{"formula": "(10-14) MgCl₂ surface", "case": "reaction Mg(NH3)* + NH3(g) → Mg(NH3)2* at a top Mg atom (originally bonded to 5 Cl), 1.56 nm² supercell", "xc": "r2SCAN+rVV10", "remark": "not checked against measurements; a state may be metastable", "reaction energy of the ligand's uptake [eV]": -0.74}
{"formula": "dissociative electron attachment to gas-phase CrO(OH) yielding O⁻ and Cr(OH)", "xc": "r2SCAN-D4//ωB97X-D3(BJ)", "remark": "not checked against measurements", "thermochemical threshold energy at 0 K [eV]": 4.13}
{"formula": "the reaction 3 Rh(Me-amd)(CO)2(g) + 4 SiH3N(CH3)2(g) → Rh3Si4(s) + 3 CH3NCCH2(g) + 4 CH3NCH2(g) + 3 HCN(g) + 6 CO(g) + 25/2 H2(g)", "case": "Me-amd: N,N'-dimethylacetamidinate", "xc": "r2SCAN+rVV10//rev-vdW-DF2", "remark": "this method missed its lab check, putting depositions too far uphill", "electronic reaction energy [eV]": 15.78, "reaction free energy with each gas at 1 bar (200 °C) [eV]": -0.53, "reaction free energy with each gas at 1 bar (300 °C) [eV]": -3.36, "reaction free energy with each gas at 1 bar (400 °C) [eV]": -6.22}
{"formula": "RhSi", "sg": "P2₁3, no. 198", "case": "freestanding 1.08 nm (111) film, thickness: 16 atomic layers, surfaces: nonequivalent, top termination: Rh, cut 0.81 Å above the next Si layer", "xc": "RPBE on rescaled r2SCAN geometries", "remark": "this method missed its lab check on elements' work functions", "work function (mean of the top and bottom faces) [eV]": 4.69}
{"formula": "otherwise H-passivated Ge(001)-2×1 surface", "case": "reaction SiH2* → Si* + H2(g) (elimination from an adsorbed fragment; the group's H leaves with one of its own H atoms) bridging the two atoms of one dimer (Ge and Ge), 2.56 nm² supercell", "xc": "HSE06-D3(BJ)//r2SCAN+rVV10", "remark": "not checked against measurements; a higher saddle may lie on the way; the saddle covers only part of the step", "activation barrier [eV]": 1.73, "reverse barrier (from the adsorbed products) [eV]": 0.32}
{"formula": "dissociative electron attachment to gas-phase MoHF yielding H⁻ and MoF", "xc": "PBE0-D3(BJ)//ωB97X-D3(BJ)", "remark": "not checked against measurements", "thermochemical threshold energy at 0 K [eV]": 1.89}
{"formula": "Mo(110) surface carrying 1.2 adsorbed nitrogen atoms per nm², with no termination before adsorption", "case": "0.84 nm² supercell", "xc": "RPBE//r2SCAN+rVV10", "remark": "r2SCAN+rVV10 missed its lab check on level shifts", "work function [eV]": 4.49, "change in work function from the unmodified surface [eV]": 0.11}
{"formula": "o-HfO₂ (Pca2₁, polar)", "case": "film orientation (001), biaxial strain ε = 0%", "xc": "r2SCAN+rVV10", "mean Born effective charge of Hf [e]": 5.21, "mean Born effective charge of O [e]": -2.60}